Simulation summary

- Al8SbAs7 (F-43m), interstitial Cl, an ordered alloy: r2SCAN with HSE06 band edges (remark: a lower state may be missing) highest stable charge state 1 e, q_min (lowest stable charge state) -1 e
- Mo on N's site in free-standing monolayer h-BN: r2SCAN+rVV10 (remark: such values missed their lab check) (+1/0) charge transition level above the VBM 0.35 eV, (+1/0) transition level referenced to vacuum -5.69 eV, (0/-1) charge transition level above the VBM 3.86 eV, (0/-1) transition level referenced to vacuum -2.18 eV
- oxygen-vacancy–hydrogen complex near the interface of an amorphous Al2O3 film on amorphous InGaZnO4, in the amorphous Al2O3, 2.0 Å away from interface 1: r2SCAN (remark: one site in one model; the defect moves or rebonds away from this site; a lower structure may be missing; the passivant doesn't stay bonded at the defect; its depth differs with its charge; not checked against measurements) hydrogen binding energy (positive when bound, relative to the free atom) for a charge-conserving reaction at q = +2 0.81 eV
- Ir (Fm-3m), Mn impurity on the (111) surface, unreconstructed vicinal (332) surface, close-packed B-type steps (triangular microfacet), terrace width 12.5 Å, one Mn atom per 8.1 Å of step length: PBEsol (remark: the same calculation in r2SCAN+rVV10 missed its lab check) energy gain on moving from the preferred terrace site to the preferred step site (positive if more stable at the step) 0.40 eV, change in step energy per unit length on moving Mn from the terrace to the step -49 meV/Å, log₁₀(θ_step/θ_terrace) for the most favorable step and terrace sites in the dilute Boltzmann limit at 25 °C 6.7, log₁₀(θ_step/θ_terrace) for the most favorable step and terrace sites in the dilute Boltzmann limit at 200 °C 4.2, log₁₀(θ_step/θ_terrace) for the most favorable step and terrace sites in the dilute Boltzmann limit at 400 °C 3.0
- beta-Ga2O3 (C2/m), Be-for-Ga substitution neighboring a C-for-O substitution, most stable configuration of each charge state: HSE06 (remark: the pair may not be bound; not checked against measurements) shift of the defect formation energy on -1.5% hydrostatic volume change, q = -1, Fermi level pinned at the valence band maximum -18 meV, shift of the defect formation energy on +1.5% hydrostatic volume change, q = -1, Fermi level pinned at the valence band maximum 13 meV, change in defect formation energy at -2% biaxial strain in the (001) plane for charge state -1, with the Fermi level at the VBM 322 meV, change in defect formation energy at +2% biaxial strain in the (001) plane for charge state -1, with the Fermi level at the VBM -405 meV, formation energy change ΔE_form at the VBM for defect charge -1 (uniaxial stress ∥ [100], -1% strain) 82 meV, formation energy change ΔE_form at the VBM for defect charge -1 (uniaxial stress ∥ [100], +1% strain) -79 meV
- dissociation of adsorbed SiH3N(CH3)2 into SiH2N(CH3)2* and H* on Si-terminated CoSi2(111) bearing 1.3 ⁱPr-amd per nm², 1.49 nm² cell, iPr-amd: N,N'-diisopropylacetamidinate: RPBE//rev-vdW-DF2 (remark: the clean surface was searched harder than the layer; the clean surface's cell may differ in width; the clean surface's value is doubtful) transition-state destabilization relative to the clean surface, both energies referenced to the gas (positive = less stable) 1.67 eV
- cubic BAs (F-43m), Be on B's site next to Si on As's site, charge 0, atom: As with 3 B at 2.05 to 2.09 Å and 1 Be at 2.11 Å, 2.1 Å from the defect: r2SCAN ΔSCF (remark: such values missed their lab check; one k-point can split like atoms by about 0.3 eV) As 3d core-level shift relative to the perfect crystal -0.66 eV, As 3d BE shift due to initial-state effects, relative to the perfect lattice -0.64 eV, screening contribution to the As 3d binding-energy shift with respect to the pristine crystal -0.02 eV
- reaction Ni(CH2CHCH2)2(g) + 3 Al(CH3)3(g) → NiAl(s) + 2 Al(CH2CHCH2)(CH3)2(g) + 5 CH3(g), per Ni(CH2CHCH2)2 consumed: optB88-vdW//rev-vdW-DF2 (remark: this method missed its lab check, putting depositions too far uphill) reaction energy (electronic) 6.80 eV, Gibbs free energy change at 200 °C for gaseous reactants and products each at 1 bar 4.53 eV, Gibbs free energy change at 300 °C for gaseous reactants and products each at 1 bar 4.13 eV, Gibbs free energy change at 400 °C for gaseous reactants and products each at 1 bar 3.74 eV
- a-As2Se3, one CH4 molecule, energetically preferred site in one glass model, centered 2.63 Å from the nearest atom of the unperturbed network, closest approach H–Se at 2.70 Å: r2SCAN+rVV10 (remark: not checked against measurements; a learned potential made the glass) dissolution energy (referenced to the free gas, negative if favorable) -0.01 eV, zero-point energy (ZPE) contribution to the energy of solution 0.06 eV
- MoI4(g) + (10/3) SiH3N(CH3)2(g) ⟶ MoSi2(s) + (4/3) SiI3N(CH3)2(g) + 2 CH3NCH2(g) + 6 H2(g): r2SCAN+rVV10//rev-vdW-DF2 (remark: this method missed its lab check, putting depositions too far uphill) reaction energy (electronic) -0.39 eV, Gibbs free energy change at 200 °C for gaseous reactants and products each at 1 bar -3.41 eV, Gibbs free energy change at 300 °C for gaseous reactants and products each at 1 bar -3.94 eV, Gibbs free energy change at 400 °C for gaseous reactants and products each at 1 bar -4.47 eV
- alpha-Al2O3, Co-for-Al substitution, charge -2, spin 1, about C3 symmetry, nucleus: Al with 6 O at 1.80 to 2.08 Å, 2.72 Å from the atom with the most spin, mean of 3 alike: PBEsol on HSE06 geometries (remark: the isotropic part lacks core polarization) isotropic component of the aluminum-27 hyperfine interaction -1.37 MHz, ²⁷Al anisotropic hyperfine constant b (A∥ = a + 2b) 0.89 MHz
- bare Cu(110), ordered monolayer of the phosphonic acid C6H7O3P (R-PO(OH)2 → RPO3H* + ½ H2, R = phenyl), 3.72 molecules per nm², 1 per cell: optB88-vdW on rev-vdW-DF2 geometries (remark: not checked against measurements; noisy by about 0.05 eV) work function Φ of the uncoated substrate 4.75 eV
- 2H-MoTe2 (P63/mmc) with V on 3.12% of the Mo sites (4.1×10²⁰ cm⁻³), bulk layered crystal, periodic array of neutral dopants, at the undoped r2SCAN+rVV10 lattice, no spin-orbit coupling: TASK on r2SCAN+rVV10 geometries (remark: not checked against measurements; the sampled k-points may miss some valleys) Fermi level position below the valence band maximum of the undoped host at the same hole concentration with a jellium background 0.114 eV
- one titanium atom on an unsupported, defect-free monolayer of 1H-MoTe2: rev-vdW-DF2 on r2SCAN+rVV10 geometries (remark: the same calculation in r2SCAN+rVV10 missed its lab check; at its deepest site the atom has taken the place of one Mo, which it pushed off) E_b at the lowest-energy site, relative to the free atom (positive = bound) 4.78 eV
- CH3CHCHC adsorbed on Al/Ru-terminated RuAl(110): RPBE//rev-vdW-DF2 (remark: the same calculation in rev-vdW-DF2 missed its lab check) formation energy ΔE_f with respect to gaseous CH4 and H2 4.40 eV
- O interstitial near where Al2O3 meets the (0001) face of GaN, 0.0 Å into the GaN from interface 2, the N face, (000-1), of GaN against Al2O3, bonded to 3 Ga at charge +2, bonded to 3 Al at charge -2: HISS (remark: one site in one model; a metastable level in HSE06; includes a wider rearrangement of the stack; the defect moves or rebonds away from this site; its depth differs with its charge; the same calculation in HSE06 missed its lab check) thermodynamic charge-state transition energy (+2/+1) from the valence band top of GaN 2.10 eV, thermodynamic charge-state transition energy (+1/0) from the valence band top of GaN 1.37 eV